First-principles data

reaction Mo(CH2CHCH2)Cp(CO)2* → Mo(CH2CHCH)Cp(CO)2* + H* on Mo(110)
functional: harmonic transition-state theory on r2SCAN+rVV10//rev-vdW-DF2
remark: the same calculation in rev-vdW-DF2 missed its lab check on barriers; it probably has a faster way to split
log₁₀ of the forward rate constant kf (s⁻¹) at 200 °C: 5.2
log₁₀ of the forward rate constant kf (s⁻¹) at 300 °C: 6.8
log₁₀ of the forward rate constant kf (s⁻¹) at 400 °C: 7.9
log10 of the reverse rate constant in s⁻¹ at 300 °C, per site at unit coverages: -4.3
log10 of the reactive sticking coefficient at 300 °C: 0.0

an O vacancy with added 2 H near the interface of amorphous SiO2 on amorphous InGaZnO4 (model 2), 5.7 Å into the amorphous SiO2 from interface 2
functional: DFT (r2SCAN)
remark: one site in one model; the passivant doesn't stay bonded at the defect; includes a wider rearrangement of the stack; an unsure charge correction; not checked against measurements
binding energy of 2 H atoms relative to separate interstitials 5.0 Å into amorphous SiO2 (positive if bound), Fermi level at the amorphous InGaZnO4 valence-band edge: 1.14 eV

rhombohedral indium gallium zinc oxide [#160], hydrogen in an interstitial position (H_i), ordered approximant, 1e20 defects/cc, each with charge +1, excl. free-carrier scattering, directional avg.
functional: PBEsol (partly with r2SCAN force constants) + T-matrix and Boltzmann transport
remark: the same calculation in r2SCAN missed its lab check on dopants that give free carriers; the defect's scattering is probably a little low; the real, disordered material conducts heat much less well; rough, as an atom is too loosely held to be harmonic
κ_lat at 300 K with boundary scattering (L = 20 nm): 4.60 W/(m·K)
κ_lat at 300 K with boundary scattering (L = 100 nm): 7.27 W/(m·K)
κ_lat at 300 K with boundary scattering (L = 1000 nm): 11.5 W/(m·K)

gaseous MoO2H, name: hydridodioxomolybdenum
functional: ωB97M-V//ωB97X-D3(BJ)
Mo 4d contribution to the orbital from which the electron is removed in vertical ionisation: 60 %
O 2p contribution to the orbital from which the electron is removed in vertical ionisation: 22 %
Mo 5s contribution to the orbital from which the electron is removed in vertical ionisation: 12 %
hole-orbital weight outside the occupied free-atom shells (vertical ionization): 6 %
√⟨r²⟩ of the orbital emptied upon vertical ionization: 1.4 angstrom